Simulation summary

Task: estimate the r²SCAN result for Pd$_8$B$_2$Sb [C2/m, no. 12].
Answer: real part ε$_1$ of the complex permittivity for 633 nm light -7.4 and imaginary part of the dielectric function at 633 nm 17

Task: estimate the r2SCAN+U result for MnVO3 [P-1].
Answer: K$_0$ 167 GPa

Q: What does r2SCAN shifted to the HSE06 gap with spin–orbit coupling give for BaPb$_3$Te$_4$ [Cmmm, no. 65]?
A: The n (E ∥ a, λ = 589 nm) is 4.54, the refractive index n$_b$ at 589 nm is 4.82 and the refractive index n in the crystallographic c direction at λ = 589 nm is 4.46.

Task: estimate the r2SCAN+U result for Ba3Mn2WO9 [P-3m1].
Answer: ⟨q$_{Bader}$⟩(Ba) 1.59 e, ⟨q$_{Bader}$⟩(Mn) 1.79 e, ⟨q$_{Bader}$⟩(W) 3.14 e and ⟨q$_{Bader}$⟩(O) -1.28 e

Q: What does r2SCAN+rVV10 give for Na$_4$BaSi$_2$Se$_6$ [C2, no. 5]?
A: The E$_{hull}$ is 0.0 meV atom⁻¹, the cohesive energy of the solid is 3.78 eV per atom and the theoretical density is 3.73 g cm⁻³.

Task: estimate the r²SCAN result for La$_3$Mn$_2$N$_6$ [I4/mmm, no. 139].
Answer: reflectance at 450 nm 34 %, reflectance at 550 nm 33 %, reflectance at 633 nm 33 % and reflectance at 650 nm 33 %

Q: What does r²SCAN give for Ra$_2$AgF$_8$ [Immm, no. 71]?
A: The separation of the two highest valence bands in the VBM spin channel is 0.12 eV.

Q: What does r²SCAN give for Sc2Co [I4/mmm]?
A: The Sc-site V$_{zz}$ is 0.04 ×10²¹ V/m², the Co-site V$_{zz}$ is 0.64 ×10²¹ V/m², the EFG asymmetry parameter η at the Co site is 0.00, the absolute value of the nuclear quadrupole coupling constant of cobalt is 6.46 MHz and the Co NQR frequency ν$_{NQR}$ (highest line) is 1.39 MHz.

Q: What does r²SCAN give for TcO2F [Imma]?
A: The Tc-site V$_{zz}$ is -13.6 ×10²¹ V/m², the EFG asymmetry parameter η at the Tc site is 0.11, the absolute value of the nuclear quadrupole coupling constant of technetium is 42.6 MHz, the Tc NQR frequency ν$_{NQR}$ (highest line) is 7.08 MHz, the F-site V$_{zz}$ is 15.6 ×10²¹ V/m² and the EFG asymmetry parameter η at the F site is 0.06.

Task: estimate the r2SCAN+rVV10 result for InPaSe3 [Cmcm].
Answer: mean atoms-in-molecules (AIM) basin volume for In 28.5 Å³, mean atoms-in-molecules (AIM) basin volume for Pa 20.2 Å³ and mean atoms-in-molecules (AIM) basin volume for Se 33.3 Å³

Task: estimate the r²SCAN result for Fe$_3$NiP$_8$ [P2/m, no. 10].
Answer: atomic volume 12.9 Å^3/atom

Q: What does r²SCAN give for Ba4Pd3Ge [Pmm2]?
A: The formation enthalpy is -0.59 eV per atom.

Q: What does r²SCAN give for Zr$_2$AuAl [I4/mmm, no. 139]?
A: The absolute value of the nuclear quadrupole coupling constant of aluminum is 11.5 MHz and the Al NQR frequency ν$_{NQR}$ (highest line) is 3.44 MHz.

Q: What does r2SCAN+U shifted to the HSE06 gap give for orthorhombic perovskite terbium cobaltite?
A: The zero-frequency electronic refractive index is 2.35, the high-frequency dielectric constant ε$_∞$ is 5.53, the n at 589 nm is 2.48, the zero-frequency electronic birefringence Δn(0) is 0.045, the optical anisotropy Δn (589 nm) is 0.056 and the Abbe number is 12.

Q: What does r²SCAN give for LaRuAl [Pnma, no. 62]?
A: The ⟨q$_{Bader}$⟩(La) is 1.22 e, the ⟨q$_{Bader}$⟩(Ru) is -2.30 e and the ⟨q$_{Bader}$⟩(Al) is 1.07 e.

Task: estimate the r²SCAN result for D03 Fe$_3$Ga [Fm$\bar{3}$m, no. 225].
Answer: wavelength of the dip in reflectivity 430 nm and reflectance R(λ$_{dip}$) 46 %